Calculated properties

| Formula | Space group | Method | Result |
|---|---|---|---|
| Mn$_2$AsP | Pmmn | r2SCAN with spin–orbit coupling | MAE density 0.23 MJ/m³; MAE 0.046 meV per magnetic atom |
| Ni$_2$Pt$_3$Au | P4/mmm | r2SCAN with spin–orbit coupling | MAE density -4.35 MJ/m³; MAE -1.2 meV per magnetic atom |
| TaCo3In2 | P4/mmm | r2SCAN with spin–orbit coupling | MAE density 0.15 MJ/m³; MAE 0.028 meV per magnetic atom |
| V$_2$CrFe | P4/mmm | r2SCAN with spin–orbit coupling | MAE density 0.072 MJ/m³; MAE 0.0057 meV per magnetic atom |
| FeOF | Pmmn | r2SCAN with spin–orbit coupling | MAE density 0.65 MJ/m³; MAE 0.13 meV per magnetic atom |
| VPd$_8$Pt$_2$ | C2/m | r2SCAN with spin–orbit coupling | MAE density 0.38 MJ/m³; MAE 0.38 meV per magnetic atom |
| La3MnC3 | Cmcm | r2SCAN with spin–orbit coupling | MAE density 0.047 MJ/m³; MAE 0.038 meV per magnetic atom |
| HfVTe$_4$ | P2/m | r2SCAN with spin–orbit coupling | MAE density 0.030 MJ/m³; MAE 0.033 meV per magnetic atom |
| ZrTi4Mn5 | P4/mmm | r2SCAN with spin–orbit coupling | MAE density 0.046 MJ/m³; MAE 0.0087 meV per magnetic atom; μ₀H_K 0.21 T; hardness parameter κ 0.43; theoretical maximum energy product 58 kJ/m³ |
| CrNi2 | C2/m | r2SCAN with spin–orbit coupling | MAE density 0.27 MJ/m³; MAE 0.057 meV per magnetic atom |
| Co$_4$Pt | I4/m | r2SCAN with spin–orbit coupling | MAE density -0.48 MJ/m³; MAE -0.045 meV per magnetic atom |
| Cu3Au-type MnZn$_3$ | - | r2SCAN with spin–orbit coupling | MAE density 0.44 MJ/m³; MAE 0.15 meV per magnetic atom |
| Li2MnScS4 | P2/m | r2SCAN with spin–orbit coupling | MAE density 0.043 MJ/m³; MAE 0.036 meV per magnetic atom; μ₀H_K 0.31 T; hardness parameter κ 0.68; theoretical maximum energy product 23 kJ/m³ |
| CrGeVO6 | P42nm | r2SCAN with spin–orbit coupling | MAE density -0.067 MJ/m³; MAE -0.037 meV per magnetic atom |
| Ta$_6$FeAs$_2$ | P$\bar{6}$2m | r2SCAN with spin–orbit coupling | MAE density 0.61 MJ/m³; MAE 0.56 meV per magnetic atom |
| Pd$_3$Pt | Cmmm | r2SCAN with spin–orbit coupling | MAE density 0.59 MJ/m³; MAE 0.055 meV per magnetic atom; μ₀H_K 4.2 T; hardness parameter κ 2.44; theoretical maximum energy product 25 kJ/m³ |
| Ti$_2$VPt | P4$_2$/mmc | r2SCAN with spin–orbit coupling | MAE density -1.13 MJ/m³; MAE -0.43 meV per magnetic atom |
| Mg$_2$CrTi$_3$S$_8$ | R$\bar{3}$m | r2SCAN with spin–orbit coupling | MAE density 0.062 MJ/m³; MAE 0.027 meV per magnetic atom; μ₀H_K 0.61 T; hardness parameter κ 1.10; theoretical maximum energy product 13 kJ/m³ |
| HfTi$_2$Sn | P4/mmm | r2SCAN with spin–orbit coupling | MAE density -0.28 MJ/m³; MAE -0.068 meV per magnetic atom |
| CoRh$_2$Al$_4$ | P4/mmm | r2SCAN with spin–orbit coupling | MAE density 0.028 MJ/m³; MAE 0.018 meV per magnetic atom |
| Ni2Se3 | R-3c | r2SCAN with spin–orbit coupling | MAE density 0.093 MJ/m³; MAE 0.025 meV per magnetic atom |
| NiTeSe$_2$ | R$\bar{3}$m | r2SCAN with spin–orbit coupling | MAE density -0.0021 MJ/m³; MAE -0.0012 meV per magnetic atom |
| VPd$_{15}$Bi$_4$ | P4/mmm | r2SCAN with spin–orbit coupling | MAE density -0.043 MJ/m³; MAE -0.090 meV per magnetic atom |
| NbW3Fe8 | P3m1 | r2SCAN with spin–orbit coupling | MAE density -3.83 MJ/m³; MAE -0.47 meV per magnetic atom |
| FePd$_2$Pt$_8$ | C2/m | r2SCAN with spin–orbit coupling | MAE density 1.19 MJ/m³; MAE 1.2 meV per magnetic atom; μ₀H_K 6.7 T; hardness parameter κ 2.76; theoretical maximum energy product 39 kJ/m³ |
| Ca$_2$Ni$_3$IrP$_4$ | P$\bar{4}$m2 | r2SCAN with spin–orbit coupling | MAE density -0.39 MJ/m³; MAE -0.35 meV per magnetic atom |
| Zr$_4$CoAg | P4/mmm | r2SCAN with spin–orbit coupling | MAE density -0.18 MJ/m³; MAE -0.14 meV per magnetic atom |
| MnNi4Pt4 | I4/mmm | r2SCAN with spin–orbit coupling | MAE density -4.80 MJ/m³; MAE -0.71 meV per magnetic atom |
| FeAl$_2$TeO$_8$ | Cmmm | r2SCAN with spin–orbit coupling | MAE density 0.045 MJ/m³; MAE 0.032 meV per magnetic atom |
| CaRu$_2$ | P6$_3$/mmc | r2SCAN with spin–orbit coupling | MAE density 1.31 MJ/m³; MAE 0.22 meV per magnetic atom; μ₀H_K 16 T; hardness parameter κ 6.37; theoretical maximum energy product 8 kJ/m³ |
| CoRu3Ga4 | P4/mmm | r2SCAN with spin–orbit coupling | MAE density 0.14 MJ/m³; MAE 0.089 meV per magnetic atom |
| Ba$_2$PbIrO$_6$ | C2/m | r2SCAN with spin–orbit coupling | MAE density 2.10 MJ/m³; MAE 2.1 meV per magnetic atom |